First-principles data

With r2SCAN+SOC, we obtain for AgInAl$_{5}$ [P4/mmm] (on the lattice of AgInGa5) a theoretical band-gap energy of 0.00 eV.